Calculated properties

AlN [F-43m] by HSE -> calculated E_gap 4.59 eV [expt.: band gap = 5.4 eV (zincblende, indirect)]
Sc₂RuFeO₆ [R3] by WC -> calculated E_gap 0.00 eV
MnZnO₂ [I4₁/amd] by AM05 -> calculated E_gap 0.00 eV
Co₆ZrSiGe₅ [P6mm], pressurized to 2.5 GPa by GGA-PBEsol -> calculated E_gap 0.00 eV
GaAlAs₂ [P3m1], -1.6% equibiaxial strain in (0001) by HSEsol -> calculated E_gap 1.65 eV
Ta5MoC6 [Cmmm] by LAK -> calculated E_gap 0.00 eV
La₃Ag₃Si₂Ge [P-6] by GGA-PBE -> calculated E_gap 0.00 eV
K₂PbCuBr₆ [Fm-3m] by revPBE -> calculated E_gap 0.00 eV
Sc₂InAlO₆ [P-6m2], pressurized to 16 GPa by HSE -> calculated E_gap 4.71 eV
Ba2Hf2O5S [I4/mmm], -1.5% uniaxial strain along [110] by GGA-PBE -> calculated E_gap 2.08 eV
Ge2STe [Pmmn] by GGA-PBEsol -> calculated E_gap 0.00 eV
Ga2Al3As4Sb [R3m] by PBE0 -> calculated E_gap 1.76 eV